amorphous InGaZnO4 (cooled at 270 K/ps), O atom (bonded to 3 In and 1 Zn; 3.67 Å from the defect) at interstitial H (charge +1; as a hydroxyl; nearest metals In at 2.6 Å, In at 2.7 Å, In at 2.8 Å, Ga at 2.8 Å and Zn at 2.9 Å) by r²SCAN (remark: not checked against measurements; a learned potential made the glass; includes a lasting rearrangement of the glass; without the cell's charged background, about 0.2 eV higher per unit of positive charge; with the core hole its sign may differ) → initial-state O 1s core-level binding energy shift relative to the O average in the defect-free film 0.44 eV, initial-state O 1s core-level binding energy shift relative to the same atom in the defect-free structure 0.23 eV